At the HSE06 hybrid DFT level, chromium disulfide (Fd-3m, No. 227) shows a largest on-site spin moment of 2.929 Bohr magnetons.